First-principles data

Crystal & Symmetry & System & Functional & Remark & Result \\
\hline
MgO & Fm-3m & N on O's site next to a vacancy of Mg, charge -2, spin 1/2, about C4v symmetry, nucleus: O with 5 Mg at 1.97 to 2.05 Å, 3.11 Å from the atom with the most spin, mean of 4 alike & HSE & - & ¹⁷O isotropic hyperfine coupling constant -3.70 MHz; ¹⁷O axial hyperfine parameter b with A∥ = a + 2b -2.08 MHz; ¹⁷O C$_Q$ 1.43 MHz; asymmetry parameter of the electric-field-gradient (EFG) tensor 0.02; net spin within the atom's Voronoi cell 0.011 electrons; l = 0 projected spin population in the atom's PAW sphere 0.001 electrons \\
bixbyite In2O3 & Ia-3 & interstitial N, charge 0, spin 1/2, about C1 symmetry, nucleus: O with 4 In at 2.13 to 2.24 Å, 2.88 Å from the atom with the most spin & PBEsol on HSE06 geometries & - & ¹⁷O isotropic hyperfine coupling constant -5.22 MHz; ¹⁷O axial hyperfine parameter b with A∥ = a + 2b -3.65 MHz; ¹⁷O C$_Q$ 1.53 MHz; net spin within the atom's Voronoi cell 0.021 electrons \\
corundum (Al$_2$O$_3$) & - & N-for-O substitution paired with an Al monovacancy, charge -3, spin 1/2, about C1 symmetry, nucleus: O with 4 Al at 1.84 to 1.99 Å, 2.62 Å from the atom with the most spin & r²SCAN on HSE06 geometries & in a test radical the isotropic part was over 25% off the all-electron value & ¹⁷O isotropic hyperfine coupling constant -18.2 MHz; ¹⁷O axial hyperfine parameter b with A∥ = a + 2b -7.48 MHz \\
rutile SnO$_2$ & - & N-for-O substitution paired with an O monovacancy, charge +2, spin 1/2, about C2v symmetry, nucleus: O with 3 Sn at 1.96 to 2.06 Å, 3.32 Å from the atom with the most spin, mean of 2 alike & PBEsol on HSE06 geometries & - & ¹⁷O isotropic hyperfine coupling constant 0.72 MHz; ¹⁷O axial hyperfine parameter b with A∥ = a + 2b 0.07 MHz; ¹⁷O C$_Q$ 6.32 MHz; net spin within the atom's Voronoi cell -0.002 electrons \\
beta-Ga$_2$O$_3$ & - & Fe-for-Ga substitution paired with H in an interstitial position, charge +1, spin 5/2, on the Ga site with 6 O at a mean 2.00 Å, about Cs symmetry, nucleus: O with 3 Ga at 1.87 to 2.10 Å and 1 Fe at 1.97 Å, 1.97 Å from the atom with the most spin & DD-PBE0 on HSE06 geometries & - & ¹⁷O isotropic hyperfine coupling constant -11.7 MHz; ¹⁷O axial hyperfine parameter b with A∥ = a + 2b -3.49 MHz; ¹⁷O C$_Q$ -2.45 MHz; net spin within the atom's Voronoi cell 0.123 electrons \\
α-quartz SiO2 & P3221 & interstitial O, charge +1, spin 1/2, about C1 symmetry, nucleus: O with 1 O at 1.31 Å and 1 Si at 1.77 Å, part of the defect, 1.31 Å from the atom with the most spin & HSE & - & ¹⁷O isotropic hyperfine coupling constant -44.8 MHz; ¹⁷O axial hyperfine parameter b with A∥ = a + 2b -85.9 MHz; ¹⁷O C$_Q$ -13.5 MHz; asymmetry parameter of the electric-field-gradient (EFG) tensor 0.83; net spin within the atom's Voronoi cell 0.472 electrons; l = 0 projected spin population in the atom's PAW sphere 0.008 electrons \\
zircon-type HfSiO$_4$ & - & Si monovacancy, charge -2, spin 1, about C2 symmetry, nucleus: O with 2 Hf at 2.05 to 2.13 Å and 1 O at 2.22 Å, with the most spin, mean of 2 alike & r²SCAN on HSE06 geometries & this charge is never the stable one; in a test radical the isotropic part was over 25% off the all-electron value & ¹⁷O isotropic hyperfine coupling constant -57.8 MHz; ¹⁷O axial hyperfine parameter b with A∥ = a + 2b -63.1 MHz \\
monoclinic HfO$_2$ & - & Hf interstitial, charge +1, spin 1/2, about C1 symmetry, nucleus: O with 4 Hf at 2.11 to 2.23 Å, 2.14 Å from the atom with the most spin & PBEsol on HSE06 geometries & - & ¹⁷O isotropic hyperfine coupling constant 1.06 MHz; ¹⁷O axial hyperfine parameter b with A∥ = a + 2b -3.92 MHz; ¹⁷O C$_Q$ 1.23 MHz; net spin within the atom's Voronoi cell 0.051 electrons \\
monoclinic ZrO$_2$ & P2$_1$/c, No. 14 & O monovacancy, charge -1, spin 1/2, on the O site with 4 Zr at a mean 2.21 Å, about C1 symmetry, nucleus: O with 3 Zr at 2.02 to 2.11 Å, 2.1 Å from the atom with the most spin & HSE & - & ¹⁷O isotropic hyperfine coupling constant -1.02 MHz; ¹⁷O axial hyperfine parameter b with A∥ = a + 2b -2.38 MHz; ¹⁷O C$_Q$ 0.73 MHz; asymmetry parameter of the electric-field-gradient (EFG) tensor 0.76; net spin within the atom's Voronoi cell 0.042 electrons; PAW-sphere p spin population of the atom 0.007 electrons \\
Ga1 In1 O4 Zn1 & P2/m, No. 10 & Sn-for-Ga substitution paired with a Ga monovacancy, Ga and Zn ordered in rows, charge -1, spin 1/2, about C1 symmetry, nucleus: O with 1 Ga at 1.88 Å and 1 Zn at 1.99 Å, with the most spin & DD-PBE0 on HSE06 geometries & this charge is never the stable one & ¹⁷O isotropic hyperfine coupling constant -45.4 MHz; ¹⁷O axial hyperfine parameter b with A∥ = a + 2b -123 MHz; ¹⁷O C$_Q$ -13.5 MHz; net spin within the atom's Voronoi cell 0.819 electrons \\
wurtzite ZnO & P63mc & Pt on Zn's site, charge +1, spin 1/2, about Cs symmetry, nucleus: O with 3 Zn at 1.96 to 1.98 Å and 1 Pt at 2.21 Å, 2.21 Å from the atom with the most spin & HSE & - & ¹⁷O isotropic hyperfine coupling constant -110 MHz; ¹⁷O axial hyperfine parameter b with A∥ = a + 2b -38.7 MHz; ¹⁷O C$_Q$ -3.85 MHz; asymmetry parameter of the electric-field-gradient (EFG) tensor 0.24; net spin within the atom's Voronoi cell 0.234 electrons; l = 0 projected spin population in the atom's PAW sphere 0.014 electrons \\
cubic Y$_2$O$_3$ & - & F-for-O substitution, charge 0, spin 1/2, about C1 symmetry, nucleus: O with 4 Y at 2.21 to 2.29 Å, 4.32 Å from the atom with the most spin & r²SCAN on HSE06 geometries & this charge is never the stable one; in a test radical the isotropic part was over 25% off the all-electron value & ¹⁷O isotropic hyperfine coupling constant -16.1 MHz; ¹⁷O axial hyperfine parameter b with A∥ = a + 2b -3.86 MHz \\
Si2N2O & Cmc21 & N on O's site, charge +1, spin 1, about Cs symmetry, nucleus: O with 2 Si at 1.62 to 1.63 Å, 5.18 Å from the atom with the most spin, mean of 2 alike & DD-PBE0 on HSE06 geometries & HSE06, which gave the structure, may spread the hole too far & ¹⁷O isotropic hyperfine coupling constant -1.34 MHz; ¹⁷O axial hyperfine parameter b with A∥ = a + 2b -0.31 MHz; ¹⁷O C$_Q$ -5.34 MHz; net spin within the atom's Voronoi cell 0.003 electrons \\
4H-SiC & - & N-for-C substitution paired with an O-for-C substitution, 4H polytype, charge 0, spin 1/2, on the hexagonal site of C and the quasi-cubic site of C, about Cs symmetry, nucleus: O with 2 Si at 1.66 Å, part of the defect, 2.4 Å from the atom with the most spin & PBEsol on HSE06 geometries & this charge is never the stable one & ¹⁷O isotropic hyperfine coupling constant -51.8 MHz; ¹⁷O axial hyperfine parameter b with A∥ = a + 2b -10.9 MHz; ¹⁷O C$_Q$ -4.96 MHz; net spin within the atom's Voronoi cell 0.081 electrons \\